Computed values

According to r2SCAN+rVV10, monoclinic K2Sc2NpSe6 (space group C2/m) has an elastic modulus c46 of 6.9 GPa. According to r²SCAN, orthorhombic Mn5Ga3Ge2 (space group Cmcm) has a modulus of rigidity of 50.7 GPa, an elastic modulus (E) of 120 GPa, a transverse contraction ratio of 0.18, a ρ_calc of 6.84 g/cm^3, a bulk modulus (K) of 61.7 GPa and a universal anisotropy of 0.31.